| Formula | Space group | Case | Functional | Remark | Result |
|---|---|---|---|---|---|
| AuPd2RhSc4(10-10) surface | R-3m | slab thickness = 4.0 Å | PBEsol | - | electronic density of states near the Fermi level (within about 0.2 eV) 0.757 states/eV per atom |
| Mo2Nb(10-10) surface | P-3m1 | slab thickness = 3.9 Å | PBEsol | - | electron work function 4.07 eV |
| Ag2Al5Ni | R3m | - | PBEsol | - | bulk elastic modulus 104 GPa |
| In2N7Sc4Y | C2/m | - | PBEsol | - | bulk elastic modulus 191 GPa |
| BaMoO6Sb | P312 | neutral antimony self-interstitial, 27-atom supercell, referenced to the pure elements | PBEsol | doubtful: the cell isn't fully relaxed | defect formation enthalpy ΔH_f 3.51 eV |
| Al2Ca3Si2(010) surface | Immm | slab thickness = 6.7 Å | r²SCAN+rVV10 | - | electron work function 3.55 eV |
| Ba2HgPSb | P-1 | neutral mercury-site vacancy, 30-atom supercell, referenced to the pure elements | HSE06 | doubtful: it includes the strain energy of another functional's geometry | defect formation enthalpy ΔH_f 1.43 eV |
| AgInOS | P2/m | - | HSE06 | - | CBM effective mass 0.22 m_0 |
| CdCN2 (cadmium cyanamide) | R-3m | - | HSE12 | - | calculated widest band gap in the vicinity of the Fermi level 4.117 eV; calculated HOMO-LUMO gap 4.117 eV |
| Zr6TiBi2 | P-62m | - | PET-OMAD-S (machine-learned potential) | - | modulus of rigidity (Hill average) 37.59 GPa; Young's modulus E in the Hill approximation 99.36 GPa; C11 145.9 GPa; C12 79.51 GPa; C13 74.40 GPa; C33 103.6 GPa |
| CaIn7Pd2(100) surface | I4/mmm | slab thickness = 6.9 Å | r2SCAN | - | mean distance to the closest neighbouring atom 2.839 Å; slab thickness d between the centres of the outermost atoms 5.036 Å; smallest interatomic separation 2.658 Å |
| CeCuOTe | P4/nmm | (100) surface, 12.1 Å film | PBEsol+SOC | doubtful | calculated energy band gap 0.00 eV |
| Zr5Ti3N8 | P4/mmm | Nb substituting for Zr (site 3 of 3), 5% Nb | r2SCAN | - | cell parameter a 3.167 Å; unit cell dimension c 17.81 Å; average distance from the dopant site to its 6 nearest neighbors 2.272 Å; lattice volume change on a per-atom basis -0.407 % |
| Mo4TaTi(010) surface | Cmmm | slab thickness = 9.5 Å | HSE06 | - | electron work function 3.92 eV |
| Hf2InPd3 | P-3m1 | - | r2SCAN | - | electronic density of states near the Fermi level (within about 0.4 eV) 0.570 states/eV per atom |
| Al2AsP | C2 | - | DD-r²SCANH | - | calculated widest band gap in the vicinity of the Fermi level 2.257 eV; calculated HOMO-LUMO gap 2.257 eV |
| Au5GaSr(100) surface | I-4m2 | slab thickness = 10.7 Å | TASK | - | calculated energy band gap 0.00 eV |
| Sb4Se3Te3 | - | Sn substituting for Sb (site 1 of 4) in a sheet, 25% Sn | r2SCAN | - | cell parameter a 4.156 Å; lattice parameter b 7.206 Å; distance between the outermost atomic planes 7.152 Å; average distance from the dopant site to its 6 nearest neighbors 2.937 Å; change in the in-plane area per atom -0.437 % |
| CoPdNi2 | P-6m2 | Zn substituting for Pd, 1 in 9 | PBEsol | doubtful | net μ_spin per cell 29.21 μB |
| ThZrTiO6 | Cm | - | RS-DDH | - | calculated widest band gap in the vicinity of the Fermi level 5.509 eV; calculated HOMO-LUMO gap 5.509 eV |
| LiTiPtGa | P4/nmm | - | HSE06 | - | calculated energy band gap 0.00 eV |
| MgLaPt | P4/nmm | (100) surface, 10.5 Å film | PBEsol | - | electronic density of states near the Fermi level (within about 0.2 eV) 0.686 states/eV per atom |
| Al6CoNi4Rh | Pmm2 | zinc-for-nickel substitution (site 4 of 4), site fraction 1/8 | PBEsol+DMFT | - | largest lasting magnetic moment of any d shell in the paramagnetic regime 0.340 μB; largest instantaneous d-shell magnetic moment 1.346 μB |
| Cl6Li2RbY | R-3 | neutral lithium self-interstitial, periodic cell with 40 atoms | WC | - | net μ_spin per cell 1 μB; highest spin moment of any atom 0.203 μB |
| RuTaTiW(110) surface | P4mm | slab thickness = 17.7 Å | LDA | - | electronic density of states near the Fermi level (within about 0.2 eV) 0.807 states/eV per atom |
| Ge2NdRu2(100) surface | I4/mmm | slab thickness = 8.4 Å | MACE-MPA-0 (machine-learned potential) | - | surface energy σ 1.65 J m⁻² |
| Ge3La2O2Sc4 | I4/mmm | - | LDA | - | electronic density of states near the Fermi level (within about 0.4 eV) 0.569 states/eV per atom |
| Hf2N | P-3m1 | (10-10) surface, 11.1 Å film | HSE06 | - | electron work function 3.63 eV |
| Hg3Te4Zn | R3m | vanadium-for-zinc substitution, site fraction 1/4 | r2SCAN | - | substitution energy E_sub 0.69 eV |
| HfPtRuSi2(100) surface | I-4m2 | slab thickness = 7.9 Å | HSE06 | - | electronic density of states near the Fermi level (within about 0.2 eV) 0.388 states/eV per atom |
| Cs2ZnSnTe4 | I-42m | (100) surface, 13.5 Å film | HSE06 | - | mean distance to the closest neighbouring atom 2.976 Å; slab thickness d between the centres of the outermost atoms 12.11 Å; smallest interatomic separation 2.711 Å |
| La3LuO6 | Pm | sulfur-for-oxygen substitution (site 1 of 6), site fraction 1/18 | PBEsol | doubtful: it relaxed to a cell whose proportions differ from the given one's by over 8% | calculated widest band gap in the vicinity of the Fermi level 3.243 eV; calculated HOMO-LUMO gap 3.243 eV |